Compound, Space group, System, Theory, Remark, Result
WMo₂N₃, P6̄m2, "-3% uniaxial deformation along [0001], cell otherwise fixed", PBEsol, doubtful, strain energy 25.18 meV per atom
B₆N₅P, Cm, "biaxial ε∥ = +1.2%, (001) plane", MACE-MPA-0 (machine-learned potential), -, strain energy 3.469 meV per atom; average in-plane stress (σxx + σyy)/2 (tensile > 0) 6.563 GPa
zinc-blende CdTe, -, shear strain of +4.5% between the [110] and [001] directions, PBE+D3(BJ), -, strain energy 4.053 meV per atom; shear stress τ 0.843 GPa
Cd₃Se₂Te, Cmc2₁, uniaxial strain ∥ [100]: -2.4%, PET-OMAD-S+D3(BJ) (machine-learned potential), -, strain energy 2.119 meV per atom; uniaxial stress σ (positive in tension) -0.960 GPa
SiGe₇, Pmm2, "biaxial ε∥ = +1%, (100) plane", CHGNet 0.3.0 (machine-learned potential), -, strain energy 0.462 meV per atom; average in-plane stress (σxx + σyy)/2 (tensile > 0) 0.346 GPa
Mg₃CdZn₂O₆, Cm, "biaxial ε∥ = +1.2%, (001) plane", MACE-MPA-0 (machine-learned potential), -, strain energy 1.917 meV per atom; average in-plane stress (σxx + σyy)/2 (tensile > 0) 1.939 GPa
LiErSe₂, R3̄m, "biaxially strained by +2.4% in the (0001) plane, cell otherwise fixed", MACE-MPA-0 (machine-learned potential), -, strain energy 9.313 meV per atom; average in-plane stress (σxx + σyy)/2 (tensile > 0) 2.572 GPa
Mg₂GeSiO₆, Cc, "biaxial ε∥ = -2.4%, (010) plane", SevenNet-0 (machine-learned potential), -, strain energy 8.335 meV per atom; average in-plane stress (σxx + σyy)/2 (tensile > 0) -5.196 GPa
Sr₂TiNbO₆, P4/mmm, "biaxial ε∥ = -1.2%, (110) plane", MACE-MPA-0 (machine-learned potential), -, strain energy 4.255 meV per atom; average in-plane stress (σxx + σyy)/2 (tensile > 0) -4.507 GPa
In₅Ga₃Se₈, P3m1, shear strain of +3.6% between the [0001] and [11̄00] directions, r2SCAN+D3(BJ), -, strain energy 0.948 meV per atom; shear stress τ 0.278 GPa
TaPt₄S₁₀, C2/m, "biaxial ε∥ = -1%, (100) plane", PBE+D3(BJ), -, strain energy 1.466 meV per atom; average in-plane stress (σxx + σyy)/2 (tensile > 0) -1.192 GPa
TaWS₄, -, "2D sheet, biaxial in-plane strain ε = +1.5%", PET-MAD-S 1.6 (machine-learned potential), -, strain energy 6.446 meV per atom; mean in-plane 2D stress (positive = tensile) 2.174 N/m